Computed values

Task: estimate the r2SCAN result for triclinic KSeO4 (space group P-1).
Answer: mean electron mass 1.48 m_e

Q: What does PBEsol give for tetragonal Rb2TiBrCl5 (space group I4mm) (remark: doubtful)?
A: The mean electron mass is 2.12 m_e.

Task: estimate the r2SCAN result for GaAl2N2P (space group P21).
Answer: mean electron mass 0.47 m_e

Task: estimate the PBEsol result for Tl2PtBr2Cl4 (space group I4/mmm).
Answer: mean electron mass 0.50 m_e

Q: What does PBEsol give for tetragonal LiAgZnSiSe4 (space group I-4)?
A: The mean electron mass is 0.17 m_e.

Q: What does HSE06 give for Ba2HFCl2 (space group P-4m2)?
A: The mean electron mass is 0.56 m_e.

Task: estimate the r2SCAN result for Ca4TeSF4 (space group C2/m).
Answer: mean electron mass 0.63 m_e

Q: What does r2SCAN give for NaHSe (space group P21/m)?
A: The mean electron mass is 0.30 m_e.

Q: What does PBEsol+D3(BJ) give for tetragonal BeCu2Cl4 (space group I-42m)?
A: The mean electron mass is 0.33 m_e.

Q: What does GAM give for tetragonal LiSrP (space group P4/nmm)?
A: The mean electron mass is 0.26 m_e.

Task: estimate the MS-B86bl result for rhombohedral TlSbF6 (space group R-3).
Answer: mean electron mass 1.10 m_e

Q: What does TASK give for triclinic HgGaAlTeS2Se (space group P1)?
A: The mean electron mass is 0.24 m_e.

Q: What does WC give for TaNbCo2SiGe (space group I-4)?
A: The mean electron mass is 0.25 m_e.

Task: estimate the r2SCAN result for Au2CdHfSe2Te2 (space group Fmm2).
Answer: mean electron mass 0.50 m_e

Task: estimate the rVV10 result for monoclinic LiYCl4 (space group C2/m) (remark: doubtful).
Answer: mean electron mass 1.13 m_e

Q: What does r2SCAN+D3(BJ)-ATM give for Na2Be2AsP (space group Imma)?
A: The mean electron mass is 0.50 m_e.